Computed values

| Compound | System | Theory | Remark | Result |
|---|---|---|---|---|
| HO2⁻ (O-O intact) cleavage of the Ti-N bond of TiF3-NH2 in aqueous solution, a cluster model of the oxidised surface of Ti nitride | 3 further explicit waters, etchant at 1 mol/L, a path on which the metal first binds the new group | LC-ωPBE-D3(BJ)/SMD//B3LYP-D4 | this method missed its lab check; includes the metal's uptake of water; the metal may hold too few waters | ΔG of the reactant complex vs. separated reactants (25 °C) -147.1 kJ mol⁻¹; Gibbs free energy change at 25 °C from the separated reactants to transition state 1 (Ti-O bond-forming step) -113.8 kJ mol⁻¹; Gibbs energy with respect to the infinitely separated reactants of the intermediate with the bond intact and a new group other than water coordinated to the metal at 25 °C -145.2 kJ mol⁻¹; G(TS2) − G(separated reactants) for the Ti–N bond-breaking step at 25 °C -107.3 kJ mol⁻¹; G(product complex) − G(separated reactants) at 25 °C -165.5 kJ mol⁻¹ |
| the aqueous cleavage of the Si-Si bond of SiH(SiH3)2-SiH3 (a cluster model of silicon) by HF with acetic acid | 3 further explicit waters, etchant at 1 mol/L, its parts already together, associative path | LC-ωPBE-D3(BJ)/SMD//B3LYP-D4 | this method missed its lab check | ΔG of the reactant complex vs. separated reactants (25 °C) 19.3 kJ mol⁻¹ |
| aqueous H3PO4 cleaving the Si-O bond of Si(C(CH3)3)(OH)2-OSiH3 (low-k film or silane monolayer, cluster model) | 3 further explicit waters, etchant at 1 mol/L, associative path | ωB97M-V/C-PCM//B3LYP-D4 | this method missed its lab check | ΔG of the reactant complex vs. separated reactants (25 °C) 20.4 kJ mol⁻¹; Gibbs free energy of the first transition state (Si-O bond formation and H transfer) relative to the separated reactants at 25 °C 91.8 kJ mol⁻¹; Gibbs free energy at 25 °C of adduct intermediate Int1 referenced to the infinitely separated reactants 65.0 kJ mol⁻¹; free energy of intermediate 2 (an adduct) with respect to the isolated reactants at 25 °C 103.2 kJ mol⁻¹; ΔG(separated reactants → adduct IM3) at 25 °C 81.5 kJ mol⁻¹; ΔG‡ of TS4 (Si–O bond scission) measured from the separated reactants at 25 °C 81.1 kJ mol⁻¹ |
| the aqueous cleavage of the Al-As bond of AlCl2(H2O)-AsH2 (a cluster model of AlAs) by HCl | 3 further explicit waters, etchant at 1 mol/L, its parts already together, a path on which the metal first binds the new group | ωB97M-V/SMD//B3LYP-D4 | this method missed its lab check; includes the metal's uptake of water; the metal may hold too few waters | ΔG of the reactant complex vs. separated reactants (25 °C) 3.5 kJ mol⁻¹; Gibbs free energy of the first transition state (H transfer) relative to the separated reactants at 25 °C 25.4 kJ mol⁻¹; relative Gibbs free energy of INT1 vs. separated reactants (bond intact, no new non-water group on the metal, 25 °C) -83.8 kJ mol⁻¹; relative free energy of TS2 at 25 °C (Al-Cl bond formation, separated reactants taken as zero) -36.3 kJ mol⁻¹; second-intermediate free energy referenced to the free reactants (bond not yet broken, entering group other than water bonded to the metal, 25 °C) -68.2 kJ mol⁻¹; G(product complex) − G(separated reactants) at 25 °C -87.6 kJ mol⁻¹ |
| aqueous-phase oxidation by the ClO⁻ anion of the Ge–H bond in SiGe modeled as a GeH2(SiH3)–H cluster | 3 further explicit waters, etchant at 1 mol/L, one-step oxidation | DLPNO-CCSD(T)/CBS//B3LYP-D4 plus ωB97M-V/SMD solvation | this method missed its lab check | ΔG of the reactant complex vs. separated reactants (25 °C) 32.3 kJ mol⁻¹; Gibbs energy of the transition state relative to the separated reactants (Ge-O forms, H-O forms, Ge-H breaks and O-Cl breaks, 25 °C) 120.5 kJ/mol; G(product complex) − G(separated reactants) at 25 °C -311.7 kJ mol⁻¹ |
| the aqueous cleavage of the Si-O bond of SiF3-OSi(OH)3 (a cluster model of SiO2) by acid hydrolysis with H3O⁺ | no further explicit waters, etchant at 1 mol/L, associative path | ωB97M-V/SMD//B3LYP-D4 | this method missed its lab check; with so few waters the separated reactants lie too high, so the etchant seems too reactive | ΔG of the reactant complex vs. separated reactants (25 °C) 7.0 kJ mol⁻¹; Gibbs free energy of the first transition state (Si-O bond formation and H transfer) relative to the separated reactants at 25 °C 109.7 kJ mol⁻¹; ΔG(INT) vs. separated reactants (adduct, 25 °C) 69.0 kJ mol⁻¹; Gibbs free energy of TS2 (Si–O bond cleavage with H transfer) relative to the separated reactants at 25 °C 77.3 kJ mol⁻¹; G(product complex) − G(separated reactants) at 25 °C 53.2 kJ mol⁻¹ |
| Hf-O bond breaking by H3PO4(aq) in HfO2 modeled as a Hf(OH)3-OHf(OH)3 cluster | 2 further explicit waters, etchant at 1 mol/L, a path on which the metal first binds the new group | ωB97M-V/C-PCM//B3LYP-D4 | this method missed its lab check; includes the metal's uptake of water; the metal may hold too few waters; forms with a further bridge, which can be much lower, were left out | ΔG of the reactant complex vs. separated reactants (25 °C) -88.2 kJ mol⁻¹; Gibbs free energy change at 25 °C from the separated reactants to transition state 1 (Hf-O bond-forming step) -78.5 kJ mol⁻¹; ΔG(INT1) at 25 °C relative to separated reactants (scissile bond intact, incoming non-water ligand coordinated to the metal) -88.8 kJ mol⁻¹; second-intermediate free energy referenced to the free reactants (bond not yet broken, entering group other than water bonded to the metal, 25 °C) -157.7 kJ mol⁻¹; ΔG(separated reactants → H-transfer TS3) at 25 °C -126.0 kJ mol⁻¹; Gibbs free energy of the third intermediate (bond intact, new non-water ligand on the metal) relative to the separated reactants at 25 °C -146.3 kJ mol⁻¹ |
| Zn-Te bond breaking by HF(aq) in ZnTe modeled as a Zn(OH)(H2O)2-TeH cluster | 3 further explicit waters, etchant at 1 mol/L, a path on which the metal first binds the new group | ωB97M-V/SMD//B3LYP-D4 | this method missed its lab check; includes the metal's uptake of water; the metal may hold too few waters | ΔG of the reactant complex vs. separated reactants (25 °C) -32.3 kJ mol⁻¹; Gibbs free energy change at 25 °C from the separated reactants to transition state 1 (Zn-F bond-forming step) -11.1 kJ mol⁻¹; Gibbs energy with respect to the infinitely separated reactants of the intermediate with the bond intact and a new group other than water coordinated to the metal at 25 °C -37.0 kJ mol⁻¹; G(product complex) − G(separated reactants) at 25 °C -6.9 kJ mol⁻¹ |
| aqueous etch step in which water, assisted by NH3, cleaves the Si-Si bond of the Si cluster model SiH(SiH3)F-SiH3 | 3 further explicit waters, etchant at 1 mol/L, associative path | r2SCAN-D4/SMD//B3LYP-D4 | this method missed its lab check | ΔG of the reactant complex vs. separated reactants (25 °C) 21.7 kJ mol⁻¹; Gibbs free energy of the first transition state (Si-O bond formation and H transfer) relative to the separated reactants at 25 °C 17.5 kJ mol⁻¹; ΔG(INT) vs. separated reactants (adduct, 25 °C) 15.5 kJ mol⁻¹; free-energy change at 25 °C on going from the separated reactants to the second transition state (in which Si–Si breaks and H is transferred) 47.2 kJ mol⁻¹; G(product complex) − G(separated reactants) at 25 °C -89.1 kJ mol⁻¹ |
| Si–N bond cleavage by aqueous H2PO4⁻ in the silicon nitride cluster model SiH(OH)2-NHSiH3 | 3 further explicit waters, etchant at 1 mol/L, associative path | LC-ωPBE-D3(BJ)/SMD//B3LYP-D4 | this method missed its lab check | ΔG of the reactant complex vs. separated reactants (25 °C) 1.2 kJ mol⁻¹; Gibbs free energy change at 25 °C from the separated reactants to transition state 1 (Si-O bond-forming step) 54.8 kJ mol⁻¹; ΔG(INT) vs. separated reactants (adduct, 25 °C) 3.7 kJ mol⁻¹; G(product complex) − G(separated reactants) at 25 °C -26.3 kJ mol⁻¹ |
| reaction in which HCl cleaves the Hf–N bond of HfF3-NHHf(OH)3, a model fragment of an oxidised hafnium nitride surface, in an aqueous medium | 3 further explicit waters, etchant at 1 mol/L, its parts already together, a path on which the metal first binds the new group | r2SCAN-D4/SMD//B3LYP-D4 | this method missed its lab check; includes the metal's uptake of water; the metal may hold too few waters; forms with a further bridge, which can be much lower, were left out | ΔG of the reactant complex vs. separated reactants (25 °C) -186.5 kJ mol⁻¹; Gibbs free energy change at 25 °C from the separated reactants to transition state 1 (Hf-Cl bond-forming step) -154.3 kJ mol⁻¹; Gibbs energy with respect to the infinitely separated reactants of the intermediate with the bond intact and a new group other than water coordinated to the metal at 25 °C -206.9 kJ mol⁻¹; G(TS2) − G(separated reactants) for the Hf–N bond-breaking step at 25 °C -145.1 kJ mol⁻¹; G(product complex) − G(separated reactants) at 25 °C -255.0 kJ mol⁻¹ |
| H2O2 cleavage of the In-N bond in InF2(H2O)-NHIn(OH)2(H2O), a cluster model of InN, in aqueous solution, with the O-O bond of H2O2 left intact | 3 further explicit waters, etchant at 1 mol/L, a path on which the metal first binds the new group | ωB97M-V/C-PCM//B3LYP-D4 | this method missed its lab check; includes the metal's uptake of water; the metal may hold too few waters; forms with a further bridge, which can be much lower, were left out | ΔG of the reactant complex vs. separated reactants (25 °C) -72.9 kJ mol⁻¹; Gibbs free energy change at 25 °C from the separated reactants to transition state 1 (In-O bond-forming step) -38.2 kJ mol⁻¹; Gibbs energy with respect to the infinitely separated reactants of the intermediate with the bond intact and a new group other than water coordinated to the metal at 25 °C -72.2 kJ mol⁻¹; Gibbs free energy of TS2 (In–N bond cleavage with 2 H transfers) relative to the separated reactants at 25 °C -1.6 kJ mol⁻¹; G(product complex) − G(separated reactants) at 25 °C -87.8 kJ mol⁻¹ |
| the aqueous cleavage of the Si-O bond of Si(CH3)2-O in the ring Si(CH3)2O(SiH2O) (a cluster model of a low-k organosilicate) by acid hydrolysis with H3O⁺ | 3 further explicit waters, etchant at 1 mol/L, associative path | ωB97M-V/SMD//B3LYP-D4 | this method missed its lab check; probably too high, as the hydronium must stay beside the bond | ΔG of the reactant complex vs. separated reactants (25 °C) 36.7 kJ mol⁻¹; Gibbs free energy change at 25 °C from the separated reactants to transition state 1 (Si-O bond-forming step) 47.4 kJ mol⁻¹; ΔG(INT) vs. separated reactants (adduct, 25 °C) 46.4 kJ mol⁻¹; Gibbs free energy of TS2 (Si–O bond cleavage with H transfer) relative to the separated reactants at 25 °C 47.8 kJ mol⁻¹; G(product complex) − G(separated reactants) at 25 °C -54.6 kJ mol⁻¹ |
| oxidative attack of ClO⁻ on the Si–Si bond of the Si(SiH3)(OH)2–SiH3 cluster model of Si in water | 3 further explicit waters, etchant at 1 mol/L, one-step oxidation | ωB97M-V/SMD//B3LYP-D4 | this method missed its lab check | ΔG of the reactant complex vs. separated reactants (25 °C) 12.0 kJ mol⁻¹; Gibbs energy of the transition state relative to the separated reactants (2 Si-O bonds form, Si-Si breaks and O-Cl breaks, 25 °C) 39.6 kJ/mol; G(product complex) − G(separated reactants) at 25 °C -516.8 kJ mol⁻¹ |
| aqueous reaction Si(NHSiH3)(NH2)2-NH2 + HF + H3PO4 (Si–N cleavage, silicon nitride cluster model) | 3 further explicit waters, etchant at 1 mol/L, its parts already together, associative path | PBE0-D3(BJ)/SMD//B3LYP-D4 | this method missed its lab check | ΔG of the reactant complex vs. separated reactants (25 °C) -30.7 kJ mol⁻¹; Gibbs free energy change at 25 °C from the separated reactants to transition state 1 (Si-O bond-forming step) -2.0 kJ mol⁻¹; Gibbs free energy at 25 °C of adduct intermediate Int1 referenced to the infinitely separated reactants -82.8 kJ mol⁻¹; relative Gibbs energy of TS2 (Si-F formation and H transfer, 25 °C, separated reactants = 0) -5.1 kJ mol⁻¹; free energy of intermediate 2 (an adduct) with respect to the isolated reactants at 25 °C -85.6 kJ mol⁻¹; ΔG(separated reactants → adduct IM3) at 25 °C -108.6 kJ mol⁻¹ |
| OH⁻-induced splitting of Ti(OH)3-OTi(OH)3 (TiO2 model cluster) at its Ti–O bond under aqueous conditions | 6 further explicit waters, etchant at 1 mol/L, hydrolysis | ωB97M-V/C-PCM//B3LYP-D4 | this method missed its lab check; includes the metal's uptake of water; the metal may hold too few waters; forms with a further bridge, which can be much lower, were left out | ΔG of the reactant complex vs. separated reactants (25 °C) -52.1 kJ mol⁻¹; ΔGTS relative to the free reactants for Ti–O bond scission at 25 °C -16.4 kJ mol⁻¹; G(product complex) − G(separated reactants) at 25 °C -25.6 kJ mol⁻¹ |
| the aqueous cleavage of the Si-O bond of Si(CH2Cl)(CH3)2-OSiH3 (a cluster model of a silylated oxide or low-k film) by OH⁻ | 3 further explicit waters, etchant at 1 mol/L, associative path | ωB97M-V/SMD//B3LYP-D4 | this method missed its lab check | ΔG of the reactant complex vs. separated reactants (25 °C) 30.8 kJ mol⁻¹; Gibbs free energy change at 25 °C from the separated reactants to transition state 1 (Si-O bond-forming step) 63.7 kJ mol⁻¹; ΔG(INT) vs. separated reactants (adduct, 25 °C) 50.0 kJ mol⁻¹; G(TS2) − G(separated reactants) for the Si–O bond-breaking step at 25 °C 56.4 kJ mol⁻¹; G(product complex) − G(separated reactants) at 25 °C 1.4 kJ mol⁻¹ |
| HF2⁻-mediated Si–Ge bond breaking with NH4⁺ participation in the SiGe model compound SiH3-GeH3 in water | 3 further explicit waters, etchant at 1 mol/L, its parts already together, associative path | ωB97M-V/C-PCM//B3LYP-D4 | this method missed its lab check | ΔG of the reactant complex vs. separated reactants (25 °C) 37.8 kJ mol⁻¹; first transition-state Gibbs energy referenced to infinitely separated reactants (silicon–fluorine bond formation and 2 hydrogen transfers, 25 °C) 78.0 kJ mol⁻¹; Gibbs free energy at 25 °C of adduct intermediate Int1 referenced to the infinitely separated reactants 62.7 kJ mol⁻¹; second-intermediate free energy referenced to the free reactants (bond broken, entering group bonded to the centre, 25 °C) 73.7 kJ mol⁻¹; ΔG(separated reactants → H-transfer TS3) at 25 °C 83.7 kJ mol⁻¹; G(product complex) − G(separated reactants) at 25 °C -53.3 kJ mol⁻¹ |
| the aqueous cleavage of the Ti-O bond of Ti(OH)F2-OTi(OH)3 (a cluster model of TiO2) by water | 3 further explicit waters, in pure water, hydrolysis | PBE0-D3(BJ)/SMD//B3LYP-D4 | this method missed its lab check; includes the metal's uptake of water; the metal may hold too few waters; forms with a further bridge, which can be much lower, were left out | ΔG of the reactant complex vs. separated reactants (25 °C) -5.3 kJ mol⁻¹; ΔGTS relative to the free reactants for Ti–O bond scission at 25 °C 25.8 kJ mol⁻¹; G(product complex) − G(separated reactants) at 25 °C 11.6 kJ mol⁻¹ |
| aqueous cleavage of the Ge-H bond of Ge(GeH3)3-H (a cluster model of germanium) by F⁻ with NH4⁺ | 3 further explicit waters, etchant at 1 mol/L, its parts already together, direct path with no adduct | ωB97M-V/SMD//B3LYP-D4 | this method missed its lab check | ΔG of the reactant complex vs. separated reactants (25 °C) 24.7 kJ mol⁻¹; ΔG‡ vs. separated reactants (Ge–F formation, Ge–H cleavage, H transfer, 25 °C) 150.1 kJ mol⁻¹; G(product complex) − G(separated reactants) at 25 °C 50.3 kJ mol⁻¹ |
| aqueous cleavage of the Si-O bond of Si(OH)3-OPO(OH)2 (a cluster model of phosphosilicate glass) by two HF | 3 further explicit waters, etchant at 1 mol/L, its parts already together, associative path | LC-ωPBE-D3(BJ)/SMD//B3LYP-D4 | this method missed its lab check | ΔG of the reactant complex vs. separated reactants (25 °C) -3.0 kJ mol⁻¹; Gibbs free energy of the first transition state (Si-F bond formation and H transfer) relative to the separated reactants at 25 °C 27.7 kJ mol⁻¹; ΔG(INT) vs. separated reactants (adduct, 25 °C) -14.4 kJ mol⁻¹; G(TS2) − G(separated reactants) for the Si–O bond-breaking step at 25 °C 10.8 kJ mol⁻¹; G(product complex) − G(separated reactants) at 25 °C -28.0 kJ mol⁻¹ |
| HF2⁻-induced splitting of Ti(OH)3-OTi(OH)3 (TiO2 model cluster) at its Ti–O bond under aqueous conditions | 1 further explicit water, etchant at 1 mol/L, a path on which the metal first binds the new group | ωB97M-V/C-PCM//B3LYP-D4 | this method missed its lab check; includes the metal's uptake of water; the metal may hold too few waters; with so few waters the separated reactants lie too high, so the etchant seems too reactive; forms with a further bridge, which can be much lower, were left out | ΔG of the reactant complex vs. separated reactants (25 °C) -3.6 kJ mol⁻¹; Gibbs free energy change at 25 °C from the separated reactants to transition state 1 (Ti-F bond-forming step) 4.9 kJ mol⁻¹; ΔG(INT1) at 25 °C relative to separated reactants (scissile bond intact, incoming non-water ligand coordinated to the metal) -25.1 kJ mol⁻¹; relative free energy of TS2 at 25 °C (Ti-F bond formation, separated reactants taken as zero) -19.0 kJ mol⁻¹; second-intermediate free energy referenced to the free reactants (bond not yet broken, entering group other than water bonded to the metal, 25 °C) -62.2 kJ mol⁻¹; Gibbs free energy change from the isolated reactants to transition state 3 (titanium–oxygen bond scission) at 25 °C -7.0 kJ mol⁻¹ |
| the aqueous oxidation of the Si-Si bond of SiH3-SiH3 (a cluster model of silicon) by HO2⁻ | 4 further explicit waters, etchant at 1 mol/L, multistep oxidation | DLPNO-CCSD(T)/CBS//B3LYP-D4 plus ωB97M-V/SMD solvation | this method missed its lab check | ΔG of the reactant complex vs. separated reactants (25 °C) 19.8 kJ mol⁻¹; Gibbs free energy change at 25 °C from the separated reactants to transition state 1 (Si-O bond-forming step) 33.6 kJ mol⁻¹; ΔG(INT) vs. separated reactants (adduct, 25 °C) 26.3 kJ mol⁻¹; Gibbs free energy change from the separate reactants to transition state 2 (Si–O bond formation, Si–Si and O–O bond rupture, H transfer) at 25 °C 49.0 kJ mol⁻¹; G(product complex) − G(separated reactants) at 25 °C -512.7 kJ mol⁻¹ |
| Cd-Te hydrolysis step in acidic wet etching of CdTe (modeled by the Cd(OH)(H2O)2-TeH cluster) with aqueous H3O⁺ | 3 further explicit waters, etchant at 1 mol/L, hydrolysis | PBE0-D3(BJ)/SMD//B3LYP-D4 | this method missed its lab check; a structure keeps a stray imaginary mode; includes the metal's uptake of water; the metal may hold too few waters | ΔG of the reactant complex vs. separated reactants (25 °C) -50.6 kJ mol⁻¹; ΔG(separated reactants → TS, 25 °C) for concerted Cd–O formation and Cd–Te cleavage 13.6 kJ mol⁻¹; G(product complex) − G(separated reactants) at 25 °C -1.0 kJ mol⁻¹ |
| Sc-O bond scission in Sc(OH)2(H2O)-OSi(OH)3 (Sc silicate cluster model) by aqueous HF in the presence of H3O⁺ | 3 further explicit waters, etchant at 1 mol/L, its parts already together, a path on which the metal first binds the new group | r2SCAN-D4/SMD//B3LYP-D4 | this method missed its lab check; includes the metal's uptake of water; the metal may hold too few waters; forms with a further bridge, which can be much lower, were left out | ΔG of the reactant complex vs. separated reactants (25 °C) -118.3 kJ mol⁻¹; Gibbs free energy change at 25 °C from the separated reactants to transition state 1 (Sc-F bond-forming step) -91.1 kJ mol⁻¹; ΔG(INT1) at 25 °C relative to separated reactants (scissile bond intact, incoming non-water ligand coordinated to the metal) -143.7 kJ mol⁻¹; TS2 free energy vs. free reactants (2 H transfers, 25 °C) -111.3 kJ mol⁻¹; second-intermediate free energy referenced to the free reactants (bond not yet broken, entering group other than water bonded to the metal, 25 °C) -119.0 kJ mol⁻¹; Gibbs free energy change from the isolated reactants to transition state 3 (scandium–oxygen bond scission) at 25 °C -94.6 kJ mol⁻¹ |
| aqueous PAA/HF oxidation of the edge SiH2-Si bond on an H-terminated Si10 cage representing Si(100) | 3 further explicit waters, etchant at 1 mol/L, its parts already together, multistep oxidation | ωB97M-V/SMD//B3LYP-D4 | this method missed its lab check | ΔG of the reactant complex vs. separated reactants (25 °C) 23.2 kJ mol⁻¹; Gibbs free energy change at 25 °C from the separated reactants to transition state 1 (Si-O bond-forming step) 111.3 kJ mol⁻¹; ΔG(INT) vs. separated reactants (adduct, 25 °C) 98.7 kJ mol⁻¹; relative Gibbs energy of TS2 at 25 °C (forming Si–O, breaking Si–Si and O–O, separated reactants = 0) 120.8 kJ mol⁻¹; G(product complex) − G(separated reactants) at 25 °C -445.6 kJ mol⁻¹ |
| Sn–O bond cleavage by H3PO4 in the tin silicate cluster model Sn(OH)3-OSi(OH)3 in aqueous solution | 3 further explicit waters, etchant at 1 mol/L, a path on which the metal first binds the new group | LC-ωPBE-D3(BJ)/SMD//B3LYP-D4 | this method missed its lab check; includes the metal's uptake of water; the metal may hold too few waters; forms with a further bridge, which can be much lower, were left out | ΔG of the reactant complex vs. separated reactants (25 °C) -42.9 kJ mol⁻¹; Gibbs free energy of the first transition state (Sn-O bond formation and H transfer) relative to the separated reactants at 25 °C -11.2 kJ mol⁻¹; G(product complex) − G(separated reactants) at 25 °C -62.1 kJ mol⁻¹ |
| SiH3-H + H2SO5 reaction (Si–H oxidation, aqueous) | 3 further explicit waters, etchant at 1 mol/L, its parts already together, one-step oxidation | r2SCAN-D4/SMD//B3LYP-D4 | this method missed its lab check | ΔG of the reactant complex vs. separated reactants (25 °C) 26.6 kJ mol⁻¹; transition-state free energy at 25 °C referenced to infinitely separated reactants (Si–O and H–O bonds formed, Si–H and O–O bonds broken, 2 H transferred) 88.0 kJ mol⁻¹; G(product complex) − G(separated reactants) at 25 °C -399.3 kJ mol⁻¹ |
| aqueous cleavage of the Si-H bond of SiH2(CH3)-H (a cluster model of hydrogen-rich SiC or SiCO) by water | 3 further explicit waters, in pure water, direct path with no adduct | LC-ωPBE-D3(BJ)/SMD//B3LYP-D4 | this method missed its lab check | ΔG of the reactant complex vs. separated reactants (25 °C) 17.4 kJ mol⁻¹; transition-state Gibbs energy with respect to the separated reactants at 25 °C (Si-O bond forming, Si-H bond breaking, 4 hydrogen transfers) 135.6 kJ mol⁻¹; G(product complex) − G(separated reactants) at 25 °C -45.9 kJ mol⁻¹ |
| aqueous cleavage of the Si-Si bond of SiH(OSiH3)(SiH3)-SiH3 (a cluster model of silicon's native oxide) by HF2⁻ with NH4⁺ | 3 further explicit waters, etchant at 1 mol/L, its parts already together, associative path | ωB97M-V/C-PCM//B3LYP-D4 | this method missed its lab check | ΔG of the reactant complex vs. separated reactants (25 °C) 40.8 kJ mol⁻¹; first transition-state Gibbs energy referenced to infinitely separated reactants (silicon–fluorine bond formation and 2 hydrogen transfers, 25 °C) 50.2 kJ mol⁻¹; Gibbs free energy at 25 °C of adduct intermediate Int1 referenced to the infinitely separated reactants 43.2 kJ mol⁻¹; G_rel of the second TS (Si–Si bond rupture, 25 °C, zero at the isolated reactants) 87.9 kJ mol⁻¹; second-intermediate free energy referenced to the free reactants (bond broken, entering group bonded to the centre, 25 °C) 73.8 kJ mol⁻¹; TS3 free energy relative to infinitely separated reactants (Si–F bond-forming step with 3 H transfers, T = 25 °C) 85.2 kJ mol⁻¹ |
| the aqueous cleavage of the Si-H bond of SiH(GeH3)(OH)-H (a cluster model of SiGe) by OH⁻ | 3 further explicit waters, etchant at 1 mol/L, associative path | r2SCAN-D4/SMD//B3LYP-D4 | this method missed its lab check | ΔG of the reactant complex vs. separated reactants (25 °C) -18.6 kJ mol⁻¹; Gibbs free energy change at 25 °C from the separated reactants to transition state 1 (Si-O bond-forming step) 35.9 kJ mol⁻¹; Gibbs free energy at 25 °C of adduct intermediate Int1 referenced to the infinitely separated reactants 2.2 kJ mol⁻¹; G(TS2) − G(separated reactants) for the Si–H bond-breaking step at 25 °C 31.0 kJ mol⁻¹; second-intermediate free energy referenced to the free reactants (bond broken, entering group bonded to the centre, 25 °C) 4.4 kJ mol⁻¹; ΔG(separated reactants → H-transfer TS3) at 25 °C 3.5 kJ mol⁻¹ |
| cleavage of the Si–C bond in Si(OH)3-CH2Si(OH)3 (model cluster for SiC or SiCO) by aqueous HF2⁻ | 3 further explicit waters, etchant at 1 mol/L, associative path | LC-ωPBE-D3(BJ)/SMD//B3LYP-D4 | this method missed its lab check | ΔG of the reactant complex vs. separated reactants (25 °C) 10.9 kJ mol⁻¹; Gibbs free energy change at 25 °C from the separated reactants to transition state 1 (Si-F bond-forming step) 61.6 kJ mol⁻¹; ΔG(INT) vs. separated reactants (adduct, 25 °C) 34.6 kJ mol⁻¹; ΔG‡(TS2) with respect to the separated reactants for Si–C scission with H transfer at 25 °C 157.0 kJ mol⁻¹; G(product complex) − G(separated reactants) at 25 °C -78.7 kJ mol⁻¹ |